{"formula": "a 3-atom Ru cluster on Si(111), with one CH3 on each top Si atom", "case": "lowest form found, unreacted with the surface", "xc": "r²SCAN+rVV10", "remark": "this method missed its lab check; may include a change of the surface itself; an atom lies within the surface; the lowest form lies wholly beneath the top layer; the flat form isn't level", "energy per atom above the bulk-metal reference [eV]": 1.14, "per-atom atomization energy of the supported cluster, to free atoms and the bare surface [eV]": 5.53}